Calculated properties

With DFT (r2SCAN), we obtain for CsSnF₃ (#221) a formation energy from the elements of -2.6 eV/atom. With r2SCAN+rVV10, we obtain for Y₂OsHg (#225) a formation energy from the elements of -0.3 eV/atom. Calculations on CsBaAs (P4/nmm) with r2SCAN+rVV10 yield a formation energy from the elements of -1.0 eV/atom. With DFT (r2SCAN), we obtain for KAc₄As₂Te₃ (#166) a formation energy from the elements of -1.8 eV/atom. With DFT (r2SCAN), we obtain for Sc₃AgO (#221) a formation energy from the elements of -1.4 eV/atom. With r2SCAN+rVV10, we obtain for NaLiAgTaS₄ (#23) a formation energy from the elements of -1.0 eV/atom. With r2SCAN+rVV10, we obtain for CsYZr3N5 (P63mc) a formation energy from the elements of -1.7 eV/atom. With DFT (r2SCAN), we obtain for ordered Rb₀.₅Na₀.₅Pd₂P₂ (#26) a formation energy from the elements of -0.5 eV/atom. With rev-vdW-DF2, we obtain for Cu₂HfBr₆ (#12) a formation energy from the elements of -0.9 eV/atom. With r2SCAN+rVV10, we obtain for MgSnCl₆ (#148) a formation energy from the elements of -1.5 eV/atom. Calculations on CaTa₆Ru₃ (#123) (non-spin-polarized) with DFT (r2SCAN) yield a formation energy from the elements of -0.2 eV/atom. Calculations on RhZrTe₄ (#10) with r2SCAN+rVV10 yield a formation energy from the elements of -0.7 eV/atom. With optB86b-vdW, we obtain for AuPS₄ (#5) a formation energy from the elements of -0.1 eV/atom. Calculations on Na₅C₂H₃Cl₅ (#10) with DFT (r2SCAN) yield a formation energy from the elements of -1.4 eV/atom. With r2SCAN+rVV10, we obtain for AcN (#225) a formation energy from the elements of -1.4 eV/atom. Calculations on BaPaOs₂ (#225) with DFT (r2SCAN) yield a formation energy from the elements of 0.6 eV/atom. With DFT (r2SCAN), we obtain for TbIr₂Si₂ (#139) a formation energy from the elements of -1.2 eV/atom. Calculations on Ti₂In₂N (#164) with DFT (r2SCAN) yield a formation energy from the elements of -0.8 eV/atom. With r2SCAN+rVV10, we obtain for ordered Al₂Te₁.₅S₁.₅ (#8) a formation energy from the elements of -0.9 eV/atom. With r2SCAN+rVV10, we obtain for Ra₃BiBO₃ (#31) a formation energy from the elements of -2.3 eV/atom. Calculations on Ba2RhTaO6 (P-3m1) with DFT (r2SCAN) yield a formation energy from the elements of -2.6 eV/atom. Calculations on SrCCl (C2/m) with r2SCAN+rVV10 yield a formation energy from the elements of -1.5 eV/atom. With DFT (r2SCAN), we obtain for SmIrSb (#62) a formation energy from the elements of -1.0 eV/atom. Calculations on Th₂Ni₄Cu₄P (#38) with DFT (r2SCAN) yield a formation energy from the elements of -0.4 eV/atom.